Simulation summary

Ti<sub>17</sub>S<sub>20</sub> in R3m, No. 160; DFT-r2SCAN (remark: the magnetic order is undecided); magnetic moment 0.1 μB per atom
RbCrO<sub>2</sub> in P6<sub>3</sub>/mmc, No. 194; DFT-r2SCAN; magnetic moment 0.0 μB per atom
Mg<sub>10</sub>Ni<sub>3</sub>Pt<sub>27</sub> in I4/m, No. 87; DFT-r2SCAN (remark: the magnetic order is undecided); magnetic moment 0.1 μB per atom
cupric selenide in Pbca, No. 61; r2SCAN+rVV10; magnetic moment 0.0 μB per atom
Ir3Si2 in P-3m1; DFT-r2SCAN; magnetic moment 0.0 μB per atom
In<sub>2</sub>GaAlP<sub>4</sub> in P-42c, No. 112; DFT-r2SCAN; magnetic moment 0.0 μB per atom
CsTlMgSnO<sub>4</sub> in R3c, No. 161; DFT-r2SCAN; magnetic moment 0.0 μB per atom
Cd<sub>4</sub>Te<sub>3</sub>Se in Pmn2<sub>1</sub>, No. 31; DFT-r2SCAN; magnetic moment 0.0 μB per atom
Mg<sub>3</sub>Ge<sub>2</sub>O<sub>5</sub>(OH)<sub>4</sub> in P31m, No. 157; r2SCAN+rVV10; magnetic moment 0.0 μB per atom
MgTi<sub>4</sub>Ni<sub>5</sub>Pd<sub>10</sub> in P4/m, No. 83; DFT-r2SCAN (remark: the magnetic order is undecided); magnetic moment 0.0 μB per atom
ScSbSe<sub>3</sub> in C2/c, No. 15; r2SCAN+rVV10; magnetic moment 0.0 μB per atom
Ti<sub>3</sub>Cu<sub>16</sub>O in P-3, No. 147; DFT-r2SCAN; magnetic moment 0.0 μB per atom
KThIr<sub>3</sub>Si<sub>3</sub> in P4/nmm, No. 129; r2SCAN+rVV10; magnetic moment 0.0 μB per atom
GeTe<sub>3</sub>O<sub>8</sub> in Ia-3, No. 206; DFT-HSE06; magnetic moment 0.0 μB per atom
ScMg<sub>17</sub>Ge<sub>9</sub> in I-4m2, No. 119; DFT-r2SCAN; magnetic moment 0.0 μB per atom
Cs<sub>2</sub>WO(O<sub>2</sub>)F<sub>4</sub> in Cc, No. 9; r2SCAN+rVV10; magnetic moment 0.0 μB per atom
CsRb<sub>3</sub>InHf<sub>2</sub>ZrSbO<sub>12</sub> in P3m1, No. 156; DFT-PBEsol; magnetic moment 0.0 μB per atom
MnPd<sub>4</sub>I in I4/mmm, No. 139; DFT-r2SCAN (remark: the magnetic order is undecided); magnetic moment 0.8 μB per atom
CaCo<sub>3</sub>As<sub>8</sub>O<sub>16</sub> in P2/m, No. 10; DFT-r2SCAN; magnetic moment 0.1 μB per atom
Ti<sub>5</sub>S<sub>6</sub> in P-3m1, No. 164; r2SCAN+rVV10 (remark: the magnetic order is undecided); magnetic moment 0.0 μB per atom
NaGa<sub>2</sub>AlAs<sub>2</sub>Te<sub>2</sub> in P-4m2, No. 115; r2SCAN+rVV10; magnetic moment 0.0 μB per atom
Hf<sub>2</sub>Te<sub>13</sub> in C2/m, No. 12; r2SCAN+D4; magnetic moment 0.0 μB per atom
Hf<sub>7</sub>Ta<sub>5</sub>N<sub>18</sub> in P3, No. 143; DFT-r2SCAN (remark: the magnetic order is undecided); magnetic moment 0.0 μB per atom
Mn<sub>3</sub>O<sub>2</sub>(TeO<sub>3</sub>)<sub>2</sub> in C2, No. 5; r2SCAN+U+rVV10 (remark: the magnetic order is undecided); magnetic moment 0.2 μB per atom